polar orthorhombic HfO2 containing Zr on 25% of the cation sites in a planar arrangement, adjacent cation planes normal to the b axis being filled in turn (stress-free Hf24Zr8O64 cell, monodomain, 1 = long axis, 3 = polarization direction with fluorite as the nonpolar reference) was studied in LDA (remark: not checked against measurements), where its stiffness matrix element C11 equals 426 GPa, its stiffness matrix element C22 equals 413 GPa, its stiffness matrix element C33 equals 395 GPa, its stiffness matrix element C23 equals 139 GPa, its stiffness matrix element C13 equals 134 GPa and its stiffness matrix element C12 equals 172 GPa. Within ωB97M-V/SMD//B3LYP-D4, the aqueous cleavage of the B-O bond of [B(OH)F2-OSiH3]⁻ (a cluster model of borosilicate glass) by water (helped by H3PO4) (3 additional explicit water molecules, 1 M etchant, dissociative pathway) (remark: this method missed its lab check) is found to have an activation free energy at 25 °C (largest rise from the reactants or any earlier minimum) of 69.3 kJ mol⁻¹, a decadic logarithm of the Eyring–Polanyi rate per bond in s⁻¹ at 25 °C with etchant at 1 mol dm⁻³ of 0.7 and a log_10 of the second-order transition-state theory rate constant per bond in M⁻¹ s⁻¹ (25 °C, dilute limit) of 0.7. An In atom (bonded to 6 O; 3.59 Å from the defect) at an O vacancy (charge 0; the missing O was bonded to 2 In and 1 Ga; nearest metals In at 1.7 Å, In at 1.8 Å, Ga at 2.2 Å, Ga at 2.9 Å and In at 3.4 Å) in low-density amorphous InGaZnO4 (5.24 g/cm³) was studied in r²SCAN (remark: not checked against measurements; a learned potential made the glass; with the core hole its sign may differ), where its initial-state indium 1s core-electron binding energy minus its mean value in the film without defects equals -0.10 eV and its In 1s binding energy shift without final-state effects, relative to the same atom in the absence of the defect equals -0.14 eV. Within r²SCAN, B on Si's site next to a vacancy of O in alpha-quartz SiO2 (P3221) (in its lowest form at each charge) (remark: not checked against measurements) is found to have a relaxation volume ΔV_rel of the 0 charge state of -8.0 Å3. The 14 Ga atoms in amorphous In-Ga-Zn-O (In:Ga:Zn = 2:1:2) (non-defective cell, melt-quench realization 4) was studied in LAK on r2SCAN geometries (remark: such values missed their lab check; a learned potential made the glass), where its mean absolute ⁷¹Ga quadrupolar coupling constant C_Q over all sites equals 15.9 MHz, its site-averaged magnitude of the ⁷¹Ga NMR quadrupolar coupling C_Q (10 sites with 4 O in the first coordination shell) equals 15.8 MHz and its site-averaged magnitude of the ⁷¹Ga NMR quadrupolar coupling C_Q (3 sites with 5 O in the first coordination shell) equals 16.8 MHz. the gas-phase oxygen transfer Ru(C2H5)Cp(CO) + N2O → RuO(C2H5)Cp(CO) + N2 was studied in r2SCAN-D4//ωB97X-D3(BJ) (remark: the same calculation in ωB97M-V missed its lab check on activation energies), where its activation enthalpy at 298 K relative to the separated reactants on the singlet surface equals 86.4 kJ mol⁻¹. Within r2SCAN+rVV10, O adatom on SH/H-terminated Ge(100)-(2×1) (one of each per dimer, all SH on the same side of the row) (coverage of 0.78 nm⁻²) (remark: a bond of the surface opens) is found to have a distortion energy of the surface on adsorption of 0.88 eV, an adsorbate-surface interaction energy relative to the deformed fragments of -6.30 eV, a nonlocal dispersion contribution to the adsorption energy of -0.09 eV, a ΔE_ZPE on adsorption of 0.08 eV and a highest normal-mode wavenumber of the adsorbate in the harmonic approximation of 780 1/cm. Within r²SCAN, an O atom (bonded to 2 In and 1 Ga; 3.32 Å from the defect) at interstitial H (charge +1; as a hydroxyl; nearest metals Zn at 2.3 Å, Ga at 2.4 Å, Ga at 2.7 Å, Zn at 2.9 Å and Zn at 3.1 Å) in amorphous In-Ga-Zn-O (In:Ga:Zn = 1:1:2) (remark: not checked against measurements; a learned potential made the glass; includes a lasting rearrangement of the glass; without the cell's charged background, about 0.2 eV higher per unit of positive charge; with the core hole its sign may differ) is found to have an initial-state oxygen 1s core-electron binding energy minus its mean value in the film without defects of 0.11 eV and an O 1s binding energy shift without final-state effects, relative to the same atom in the absence of the defect of 0.00 eV. Within RPBE on r2SCAN geometries, Zn solute in titanium disilicide (TiSi2) (No. 70) (chemical potentials bounded by the elemental phases or spontaneous vacancy formation, competing compounds not considered) (remark: the same calculation in r2SCAN missed its lab check) is found to have a Q (V_Si mechanism, equilibrium, Ti-rich, from the most stable site) of 2.20 eV and an activation energy for Si-vacancy-mediated diffusion at equilibrium under Si-rich conditions, referenced to the most stable site of 2.98 eV. the aqueous cleavage of the Si-N bond of Si(OSi(OH)3)(OH)2-NHSiH3 (a cluster model of nitride with silica on it) by acid hydrolysis with H3O⁺ (1 M etchant, 3 more waters treated explicitly, associative channel) was studied in PBE0-D3(BJ)/SMD//B3LYP-D4 (remark: this method missed its lab check), where its G(reactant complex) − G(separated reactants) at 25 °C equals 16.0 kJ mol⁻¹, its ΔG‡(TS1) vs. separated reactants (Si–O formation, 25 °C) equals 36.7 kJ mol⁻¹, its G(first intermediate, adduct) − G(separated reactants) at 25 °C equals 20.2 kJ mol⁻¹, its ΔG of the second intermediate vs. separated reactants (adduct, 25 °C) equals 30.2 kJ mol⁻¹, its relative Gibbs energy of TS3 (Si-N scission, 25 °C, separated reactants = 0) equals 38.7 kJ mol⁻¹ and its G_rel of the product complex (25 °C, reference: infinitely separated reactants) equals -40.6 kJ mol⁻¹. Within HISS, the V_Si-V_Si associate in diamond cubic elemental silicon (No. 227) (total magnetic moment 1 μB for q = +1 and 0 μB for q = 0) (remark: may be a broken-symmetry spin state; such values missed their lab check) is found to have a vertical optical emission energy, conduction band to defect, charge +1 before capture of 0.96 eV, a Franck-Condon photoionization energy for electron release from charge 0 of 1.27 eV, a vertical emission energy for radiative capture of a hole by the defect in charge state 0 of 0.15 eV and a vertical absorption energy for exciting a valence band electron to the defect at charge +1 of 0.46 eV. An O atom (neighbours Ga at 1.87 Å (which has 3 O), Ga at 1.95 Å (5 O), Ga at 1.95 Å (4 O); 1.91 Å from the defect) at an O vacancy holding one H (charge 0; as H on metal; the missing O was bonded to 3 Ga; nearest metals Ga at 1.2 Å, Ga at 1.8 Å, Ga at 2.5 Å, Ga at 3.1 Å and Ga at 3.2 Å) in non-crystalline Ga2O3 was studied in LAK on r2SCAN geometries (remark: a learned potential made the glass; this form is never the stable one in HSE06), where its s-projected atomic spin population (PAW sphere) equals 0.004 electrons and its p contribution to the atom's net spin in its projector augmented-wave (PAW) sphere equals 0.076 electrons.